Calculated properties

Q: What does PBEsol on HSE06 geometries give for Sc on Si's site in diamond cubic Si (Fd-3m) (charge 0, spin 1/2, about Cs symmetry) (remark: sensitive to the k-mesh)?
A: The combined contribution of all scandium atoms to the net spin magnetisation is 0.14 electrons and the combined contribution of all silicon atoms to the net spin magnetisation is 0.86 electrons.